Computed values

Compound; Space group; Method; Remark; Formation energy from the elements [eV per atom]
β-tin nitride; -; PBEsol; doubtful: two programs disagree under PBEsol; 0.22
Po3Se4S2; P1; SCAN; doubtful: it includes the strain energy of another functional's geometry; 0.03
Au8 Ca1 Pd2 Sr1; Imm2, #44; LDA; doubtful: it includes the strain energy of another functional's geometry; -0.47
B2 Cr1 W1; Amm2, #38; HSE06; -; -0.19